Computed values

Formula	Space group	System	Theory	Average nearest-neighbor distance [Å]	Slab thickness d between the centres of the outermost atoms [Å]	Minimum distance between any two atoms [Å]
zinc-blende AlP	F-43m	(110) surface, 5.8 Å film	PBEsol	2.342	4.240	2.323